At the r²SCAN level, Cu substituting for Al in AlSb (space group F-43m) (1 in 27) (remark: doubtful: the moment doesn't fit the electron count, so bands are partly filled on this k-mesh) shows a net spin moment of the cell of 1.239 μB and a largest spin moment on one atom of 0.178 μB.
According to r2SCAN+rVV10, Sb substituting for In (site 3 of 3) in Pt3In2 (space group P63/mmc) (1 in 16) (remark: doubtful: it includes the strain energy of another functional's geometry) has a substitution energy of 0.72 eV.
At the MACE-MPA-0 (machine-learned potential) level, tetragonal Ti2CrGa2 (space group #127) shows a volume of 15.8 Å³/atom.
According to r2SCAN+D3(BJ), orthorhombic SnSSe (space group #26) has a volume of 24.7 Å³/atom.
According to HSE06, monoclinic Ra2Na3AgSi2S8 (space group #3) has a calculated band gap of 3.45 eV.
At the rMS-RPBEl level, the (001) cubic PdPS surface (space group #198) (14.5 Å thin film) shows a work function of 5.08 eV.
According to PBEsol, hexagonal ScZnIn (space group #186) has a density of states within about 0.4 eV of the Fermi level of 0.359 states/eV per atom.
According to HSE12s, the (100) orthorhombic SrAuIn surface (space group #62) (3.8 Å thin film) has a calculated band gap of 0.00 eV.
At the PET-OMat-S (machine-learned potential) level, tetragonal ordered Cd0.5Zn0.5SiAs2 (space group #82) shows a shear modulus (Hill average) of 35.05 GPa, a Young's modulus (Hill average) of 88.47 GPa, an elastic constant C11 of 95.80 GPa, an elastic constant C12 of 44.56 GPa, an elastic constant C13 of 46.93 GPa and an elastic constant C33 of 89.45 GPa.
At the HSE12s level, the (110) tetragonal AuCu4 surface (space group #139) (7.7 Å thin film) shows a density of states within about 0.2 eV of the Fermi level of 0.228 states/eV per atom.
According to LDA, Ca2Ir2GaSi (space group P4mm) has a density of states within about 0.4 eV of the Fermi level of 0.415 states/eV per atom.
At the r²SCAN level, Nb substituting for Zr in half-Heusler ZrPdGe (space group F-43m) (1 in 8) shows a lattice constant a of 6.116 Å, a mean distance from the doped site to its 4 nearest neighbours of 2.597 Å and a change in volume per atom of -0.813 %.
According to r²SCAN, a P_As center (4-fold site) in orthorhombic LaCoNiAs2 (space group #67) (site fraction 1/12) has a substitution energy of -0.53 eV.
According to mTASK, the (100) tetragonal ordered Mg0.2Cd0.8O surface (space group #82) (11.8 Å thin film) has an electron affinity of 4.43 eV.
At the PBEsol level, orthorhombic Ni5GeAs2 (space group #71) shows a bulk modulus of 179 GPa.
At the PET-OMat-S (machine-learned potential) level, a neutral Al-on-Rh antisite in Ru2RhCoAl4 (space group R-3m) (32-atom cell, from the pure elements) shows a formation energy of 1.74 eV.